Calculations on Zn2CuNi (Pmmm) with vdW-DF-C09 (remark: doubtful: it includes the strain energy of another functional's geometry) yield a ΔH_f of -0.21 eV/atom.
With MACE-MPA-0 (machine-learned potential), we obtain for the neutral point defect V_Nb in WNbS4 (Pmmn) (24-atom supercell, referenced to the pure elements) (remark: doubtful: it includes the strain energy of another functional's geometry) a formation energy E_f of 5.10 eV.
Calculations on SnCoMn(11-20) surface (P63/mmc) (t_film = 4.3 Å) with GGA-PBEsol yield a calculated band gap of 0.00 eV.
With PBE+D3(BJ), we obtain for Mo2WTaSe8 (Pmm2) a unit-cell parameter a of 3.318 angstrom, a lattice parameter b of 12.62 angstrom and a c lattice constant of 5.754 angstrom.